amorphous Al2O3 with 7.2 OH per nm², reaction O-H* + MoO2Cl2 → O-MoO2Cl* + HCl at a full inhibitor layer of butylsilane (bound by SiH3(nBu) + H* → SiC4H11* + H2; 2.7 per nm²), 1.11 nm² cell, gas at 10 Pa
functional: transition-state theory on rev-vdW-DF2//r2SCAN+rVV10
remark: not checked against measurements; one patch of a glass that a learned potential made; the slab has a lower form; with estimated vibrations
Arrhenius activation energy for reaction from the adsorbed state (400 °C): 0.39 eV
log10 of the first-order rate constant for reaction of the adsorbed species, in s⁻¹, at 400 °C: 10.3
log10(k_rev/s⁻¹) at 400 °C: 10.5
decadic logarithm of the reaction probability per incident molecule at 400 °C: -3.2

Mo native oxide, modeled as a-MoO₃ with 4.1 OH/nm², reaction Ru(EtCp)2 → C14H17Ru* + H* (by C-H scission; Ru(EtCp)2 = bis(ethylcyclopentadienyl)ruthenium) at a full inhibitor layer of aniline (bound by aniline + OH* → C6H6N* + H2O; 2.7 per nm²), surface cell area 1.46 nm², p = 10 Pa
functional: transition-state theory on optB88-vdW//r2SCAN+rVV10
remark: not checked against measurements; from a constrained structure, not a true saddle; one patch of a glass that a learned potential made; with estimated vibrations
Arrhenius activation energy for reaction from the adsorbed state (250 °C): 1.60 eV
log10 of the first-order rate constant for reaction of the adsorbed species, in s⁻¹, at 250 °C: -1.8
log10(k_rev/s⁻¹) at 250 °C: 2.6
log10(forward TOF / s⁻¹) at 250 °C, without the back reaction: -4.7

amorphous SiO₂ with 4.1 OH/nm², reaction [C8H17O3P]H* + HfCl4 → [C8H17O3P]HfCl3* + HCl at a full inhibitor layer of octylphosphonic acid (bound by OctPO3H2 + OH* → PC8H18O3* + H2O; 4.1 per nm²), surface cell area 1.45 nm², p = 10 Pa
functional: transition-state theory on ωB97M-V//r2SCAN+rVV10
remark: not checked against measurements; a higher saddle may lie on the way; from a constrained structure, not a true saddle; one patch of a glass that a learned potential made; the slab has a lower form; the top may be a constrained point on the way into the layer; with estimated vibrations
Arrhenius activation energy for reaction from the adsorbed state (250 °C): 0.42 eV
log10 of the first-order rate constant for reaction of the adsorbed species, in s⁻¹, at 250 °C: 8.0
decadic logarithm of the reaction probability per incident molecule at 250 °C: -4.3

pristine TiN(100), reaction ZrCp(NMe2)3 → Zr(C5H5)(NMe2)2* + NMe2* (ZrCp(NMe2)3 = (cyclopentadienyl)tris(dimethylamido)zirconium), surface cell area 1.16 nm², p = 10 Pa
functional: transition-state theory on r2SCAN+rVV10
remark: this method missed its lab check on sticking probabilities; a higher saddle may lie on the way; a structure isn't fully relaxed; crowded by its periodic images
Arrhenius activation energy for reaction from the adsorbed state (250 °C): 0.79 eV
log10 of the frequency factor for reaction of the adsorbed molecule in s⁻¹ at 250 °C: 12.4
log10 of the first-order rate constant for reaction of the adsorbed species, in s⁻¹, at 250 °C: 4.8
log10(k_rev/s⁻¹) at 250 °C: -0.7
log10(forward TOF / s⁻¹) at 250 °C, without the back reaction: 4.0

Pt (111), bare, reaction C6H15O3Si* + H2O → Si(nPr)(OMe)3 + OH* at a full inhibitor layer of trimethoxy(propyl)silane (bound by Si(nPr)(OMe)3 → SiC6H15O3* + ½ H2; 1.8 per nm²), surface cell area 1.67 nm², p = 10 Pa
functional: transition-state theory on optB88-vdW//r2SCAN+rVV10
remark: r2SCAN+rVV10 missed its lab check on layers' densities and losses
Arrhenius activation energy for reaction from the adsorbed state (250 °C): 1.52 eV
log10 of the first-order rate constant for reaction of the adsorbed species, in s⁻¹, at 250 °C: -2.4
log10(k_rev/s⁻¹) at 250 °C: 3.6
EA (Arrhenius) for volatile product desorption at 250 °C: 1.37 eV
log10 of the first-order rate constant for desorption of the gaseous product in s⁻¹ at 250 °C: 5.8
decadic logarithm of the reaction probability per incident molecule at 250 °C: -14.1

amorphous Ta₂O₅ with 4.7 OH/nm², reaction O-H* + MoCl5 → O-MoCl4* + HCl at a full inhibitor layer of ethanol (bound by EtOH + OH* → C2H5O* + H2O; 4.7 per nm²), less one molecule per cell,, surface cell area 1.27 nm², p = 10 Pa
functional: transition-state theory on optB88-vdW//r2SCAN+rVV10
remark: not checked against measurements; a surface atom is drawn up, over an unknown barrier; from a constrained structure, not a true saddle; one patch of a glass that a learned potential made; the inhibitors move aside, over an unknown barrier; the slab has a lower form; the top may be a constrained point on the way into the layer; with estimated vibrations
Arrhenius activation energy for reaction from the adsorbed state (400 °C): 0.95 eV
log10(k_rev/s⁻¹) at 400 °C: 5.5
decadic logarithm of the reaction probability per incident molecule at 400 °C: -1.7

a-Si₃N₄ with an areal density of 4.3 per nm² for NH₂ and 4.3 per nm² for NH, reaction [C2H4S2]H* + Ru(EtCp)2 → [C2H4S2]Ru(EtCp)* + EtCpH (Ru(EtCp)2 = bis(ethylcyclopentadienyl)ruthenium) at a full inhibitor layer of 1,2-ethanedithiol (bound by ethanedithiol + NH2* → C2H5S2* + NH3; 3.4 per nm²), less one molecule per cell,, surface cell area 1.16 nm², p = 10 Pa
functional: transition-state theory on r2SCAN+rVV10
remark: not checked against measurements; a lower path may exist; its edge-sharing tetrahedra may be unusually reactive; one patch of a glass that a learned potential made; the reference layer relaxed to a lower form; the slab has a lower form; with estimated vibrations
Arrhenius activation energy for reaction from the adsorbed state (250 °C): 1.59 eV
log10 of the frequency factor for reaction of the adsorbed molecule in s⁻¹ at 250 °C: 13.8
log10 of the first-order rate constant for reaction of the adsorbed species, in s⁻¹, at 250 °C: -1.4
log10(k_rev/s⁻¹) at 250 °C: 3.8
log10(forward TOF / s⁻¹) at 250 °C, without the back reaction: -8.6

W (110), bare, reaction Ru(tmm)(CO)3 → C7H5O3Ru* + H* (by C-H scission; Ru(tmm)(CO)3 = tricarbonyl(trimethylenemethane)ruthenium) at a full inhibitor layer of acetylacetone (enol) (bound by Hacac → C5H7O2* + ½ H2; 2.7 per nm²), surface cell area 1.48 nm², p = 10 Pa
functional: transition-state theory on optB88-vdW//r2SCAN+rVV10
remark: not checked against measurements; an unconfirmed saddle; the top may be a constrained point on the way into the layer; with estimated vibrations
Arrhenius activation energy for reaction from the adsorbed state (250 °C): 2.37 eV
log10 of the first-order rate constant for reaction of the adsorbed species, in s⁻¹, at 250 °C: -12.5
log10(k_rev/s⁻¹) at 250 °C: 8.1
decadic logarithm of the reaction probability per incident molecule at 250 °C: -25.6

Ge(100)-(2×1) with H-Ge-Ge-H surface dimers (one H per dimer atom), reaction Ge-H* + PH2(tBu) → Ge-PH(tBu)* + H2 (PH2(tBu) = (tert-butyl)phosphine), surface cell area 1.28 nm², p = 10 Pa
functional: transition-state theory on optB88-vdW//r2SCAN+rVV10
remark: r2SCAN+rVV10 missed its lab check on sticking probabilities; with estimated vibrations
Arrhenius activation energy for reaction from the adsorbed state (250 °C): 1.69 eV
log10 of the first-order rate constant for reaction of the adsorbed species, in s⁻¹, at 250 °C: -4.4
log10(k_rev/s⁻¹) at 250 °C: -6.2
decadic logarithm of the reaction probability per incident molecule at 250 °C: -17.4

m-HfO₂(1̄11) with surface hydroxyls present as bridging OH (2.3 nm⁻²) and terminal OH (2.3 nm⁻²), reaction [C6H6N]* + HfCl4 → Cl* + [C6H6N]HfCl3 at a full inhibitor layer of aniline (bound by aniline + OH* → C6H6N* + H2O; 4.6 per nm²), less one molecule per cell,, surface cell area 1.31 nm², p = 10 Pa
functional: transition-state theory on optB88-vdW//r2SCAN+rVV10
remark: not checked against measurements; from a constrained structure, not a true saddle; the top may be a constrained point on the way into the layer; with estimated vibrations
Arrhenius activation energy for reaction from the adsorbed state (250 °C): 0.62 eV
log10 of the first-order rate constant for reaction of the adsorbed species, in s⁻¹, at 250 °C: 7.1
log10(k_rev/s⁻¹) at 250 °C: 9.4
decadic logarithm of the reaction probability per incident molecule at 250 °C: -4.9

wurtzite-structure (B4) CoO(0001) with 5.7 bridging OH per nm², standing in for the native oxide of cobalt, reaction Ru(EtCp)2 → C14H17Ru* + H* (by C-H scission, and then H2O leaves to the gas; Ru(EtCp)2 = bis(ethylcyclopentadienyl)ruthenium) at a full inhibitor layer of (dimethylamino)trimethylsilane (bound by SiMe3(NMe2) + H* → SiC3H9* + C2H7N; 2.8 per nm²), less one molecule per cell,, surface cell area 1.40 nm², p = 10 Pa
functional: transition-state theory on rev-vdW-DF2//r2SCAN+rVV10
remark: not checked against measurements; this method nearly closes the oxide's gap; with estimated vibrations
Arrhenius activation energy for reaction from the adsorbed state (250 °C): 0.76 eV
log10 of the first-order rate constant for reaction of the adsorbed species, in s⁻¹, at 250 °C: 5.3
log10(k_rev/s⁻¹) at 250 °C: 11.7
decadic logarithm of the reaction probability per incident molecule at 250 °C: -6.0

distorted cubic TaN(100), bare, reaction [C4H9O3P]H* + MoCl5 → [C4H9O3P]MoCl4* + HCl at a full inhibitor layer of butylphosphonic acid (bound by BuPO3H2 → PC4H10O3* + ½ H2; 5.2 per nm²), surface cell area 1.54 nm², p = 10 Pa
functional: transition-state theory on optB88-vdW//r2SCAN+rVV10
remark: not checked against measurements; each molecule is taken to wait as the bound ion; its electronic state is in doubt; the adsorbed precursor is ionized, so this holds only at about one per cell; the ideal slab's distortion is peculiar to this cell; with estimated vibrations
Arrhenius activation energy for reaction from the adsorbed state (400 °C): 2.93 eV
log10 of the first-order rate constant for reaction of the adsorbed species, in s⁻¹, at 400 °C: -11.5